compound & system & functional & remark & result \\
\hline
hydroxylated α-cristobalite SiO2(101) with 4.9 single silanols per nm² & reaction O-Hf(C5H5)(NMe2)2* + H2 → O-HfH(C5H5)(NMe2)* + HNMe2 (co-reactant's ligand exchange; following O-H* + HfCp(NMe2)3 → O-Hf(C5H5)(NMe2)2* + HNMe2; the grafted Hf is bonded to one O of the surface), A = 1.63 nm² per surface cell & HSE06-D3(BJ)//r2SCAN+rVV10 & r2SCAN+rVV10 missed its lab check on barriers; a lower path may exist & barrier height referenced to the adsorbed state 1.03 eV; transition state energy with respect to the isolated reactants 0.97 eV \\
otherwise H-terminated Si(001)-(2×1) & reaction Si2H6(g) → SiH3* + SiH3* (dissociative adsorption) at neighbouring atoms of two dimers in one row (bare Ge and bare Ge), A = 2.36 nm² per surface cell & HSE06-D3(BJ)//r2SCAN+rVV10 & r2SCAN+rVV10 missed its lab check on barriers & barrier height referenced to the adsorbed state 0.38 eV; transition state energy with respect to the isolated reactants -0.26 eV; activation energy of the reverse reaction 2.40 eV; energetic span of the reaction path (largest rise from any state to a later one) 0.38 eV \\
(2×1)-reconstructed Si(100) with OH/H-capped dimers (one of each per dimer), every OH on the same side of the row & etch step (*Si)2(*SiH)Si(OH) + H2O(g) + H2O(g) → (*Si)2Si(OH)2 + *SiH2 + H2O(g) (H2O breaking the Si-Si dimer bond, with a second H2O as the proton's relay), surface area of 1.18 nm² per cell & ωB97M-V//r2SCAN+rVV10 with a CCSD(T) cluster correction & r2SCAN+rVV10 missed its lab check on barriers; a higher saddle may lie on the way & E(TS) − E(adsorbed state) 1.84 eV; TS energy relative to separated reactants 0.59 eV; transition-state energy relative to the adsorbed products 1.99 eV \\
bare (100) face of TiN & reaction Ru(PhEt)(Et-chd) → Ru(PhEt)* + Et-chd* (Ru(PhEt)(Et-chd) = (1-ethyl-1,4-cyclohexadiene)(ethylbenzene)ruthenium) at a full inhibitor layer of pyridine (bound by pyridine → C5H4N* + ½ H2; 4.5 per nm²), A = 1.78 nm² per cell & r2SCAN+rVV10 & not checked against measurements; a structure isn't fully relaxed; a surface atom is drawn up, over an unknown barrier; from a constrained structure, not a true saddle; its electronic state is in doubt & surface reaction barrier starting from the adsorbed state 6.99 eV \\
hydrogen-passivated Ge(100)-2×1 surface with one hydrogen atom on each dimer atom & etch step (*Ge)2(*GeH)GeH + HBr(g) → (*Ge)2GeHBr + *GeH2 (HBr breaking the Ge-Ge dimer bond), simulation cell of 1.28 nm² & HSE06-D3(BJ)//r2SCAN+rVV10 with a ωB97M-V cluster correction & r2SCAN+rVV10 missed its lab check on barriers; a lower path may exist & E_act (adsorbed reactants → TS) 1.40 eV; barrier height relative to the separated reactants 1.23 eV; reverse barrier height 2.01 eV; overall E_a (max. rise from any state to a later state) 1.40 eV \\
amorphous Si3N4 surface with 4.3 NH2 nm⁻² and 4.3 NH nm⁻² & reaction [C2H3O2]* + Hf(OiPr)4 → OiPr* + [C2H3O2]Hf(OiPr)3 (Hf(OiPr)4 = tetraisopropoxohafnium) at a full inhibitor layer of acetic acid (bound by AcOH + NH2* → C2H3O2* + NH3; 4.3 per nm²), less one molecule per cell,, A = 1.16 nm² per cell & r2SCAN+rVV10 & not checked against measurements; crowded by its periodic images; from a constrained structure, not a true saddle; its edge-sharing tetrahedra may be unusually reactive; one patch of a glass that a learned potential made; the slab has a lower form & surface reaction barrier starting from the adsorbed state 2.00 eV \\
adsorbate-free Mo(110) & reaction MoO2Cl2 → MoO2Cl* + Cl* (dissociative adsorption), A = 1.12 nm² per surface cell & r2SCAN+rVV10 & this method missed its lab check on barriers; a lower path may exist; no saddle was found & barrier height with respect to the start of the path 0.00 eV \\
chlorinated α-Al2O3(0001) (terminal Cl: 5.1 nm⁻², bridging OH: 5.1 nm⁻²) & etch step *AlCl + *O + HF(g) + H2O(g) → *AlCl-F + *O-H + H2O(g) (HF splitting its H-F bond over AlCl and O, with H2O as the proton's relay), simulation cell of 1.37 nm² & RPBE//r2SCAN+rVV10 & not checked against measurements; a barrierless path may exist; a higher saddle may lie on the way; the saddle covers only a later part of the step & activation barrier with respect to the path's initial configuration 0.82 eV; barrier height relative to the separated reactants 0.18 eV; largest forward energy span between any two states of the reaction profile, including desorption 0.82 eV \\
amorphous HfO2 with 6.7×10¹⁴ OH/cm² & reaction ethanedithiol → C2H5S2* + H* (by S-H scission; ethanedithiol = 1,2-ethanedithiol), A = 1.19 nm² per cell & r2SCAN+rVV10 & this method missed its lab check on barriers; one patch of a glass that a learned potential made & surface reaction barrier starting from the adsorbed state 0.30 eV; TS energy relative to separated reactants -0.89 eV \\
(0001) surface of AlN with 3/4 of the first-layer aluminum atoms bonded to NH2 and 1/4 to NH3 & etch step *Al + *NH2 + HI(g) → *Al-I + NH3(g) (HI turning NH2 into NH3), simulation cell of 1.00 nm² & r2SCAN+rVV10 & not checked against measurements; a higher saddle may lie on the way; the polar slab has an unscreened field; the saddle covers only a later part of the step; the saddle may be that of another motion & activation barrier with respect to the path's initial configuration 0.40 eV; barrier height relative to the separated reactants -0.03 eV \\
otherwise H-covered 4H-SiC(000-1) & reaction CH3Cl(g) → CH3* + Cl* (dissociative adsorption) at two neighbouring top atoms (bare C and bare C), 0.98 nm² cell & r2SCAN+rVV10 & this method missed its lab check on barriers; a higher saddle may lie on the way; a spin crossing wasn't calculated & barrier height referenced to the adsorbed state 1.12 eV; transition state energy with respect to the isolated reactants 0.84 eV; activation energy of the reverse reaction 4.32 eV; energetic span of the reaction path (largest rise from any state to a later one) 1.12 eV \\
bare tungsten(110) & reaction MoCl5 → MoCl5* (between the inhibitors) at a full inhibitor layer of ethanol (bound by EtOH → C2H5O* + ½ H2; 6.7 per nm²), less one molecule per cell,, A = 1.48 nm² per cell & rev-vdW-DF2//r2SCAN+rVV10 & not checked against measurements; the adsorbed precursor is ionized, so this holds only at about one per cell; the inhibitors move aside, over an unknown barrier; the reference layer relaxed to a lower form; the top may be a constrained point on the way into the layer & surface reaction barrier starting from the adsorbed state 0.84 eV \\
amorphous Ta2O5 with 4.7 OH per nm² & reaction [C6H5N]H* + Ru(EtCp)2 → [C6H5N]Ru(EtCp)* + EtCpH (Ru(EtCp)2 = bis(ethylcyclopentadienyl)ruthenium) at a full inhibitor layer of aniline (bound by aniline + OH* → C6H6N* + H2O; 3.9 per nm²), less one molecule per cell,, 1.27 nm² cell & HSE06-D3(BJ)//r2SCAN+rVV10 & not checked against measurements; crowded by its periodic images; one patch of a glass that a learned potential made; the slab has a lower form & surface reaction barrier starting from the adsorbed state 3.02 eV \\
bare ruthenium(0001) & reaction [C2H3O2]* + MoCl5 → Cl* + [C2H3O2]MoCl4* at a full inhibitor layer of acetic acid (bound by AcOH → C2H3O2* + ½ H2; 7.6 per nm²), A = 1.57 nm² per cell & rev-vdW-DF2//r2SCAN+rVV10 & not checked against measurements; the adsorbed precursor is ionized, so this holds only at about one per cell & surface reaction barrier starting from the adsorbed state 2.50 eV \\
hydroxylated (-111) surface of monoclinic ZrO2, with 4.5 bridging OH groups per nm² & reaction Hf(NO3)4 → Hf(NO3)3* + NO3*, A = 1.33 nm² per cell & HSE06-D3(BJ)//r2SCAN+rVV10 & r2SCAN+rVV10 missed its lab check on barriers; a higher saddle may lie on the way; includes a rearrangement of the surface; the adsorbed molecule has a nearly broken bond & surface reaction barrier starting from the adsorbed state 0.69 eV \\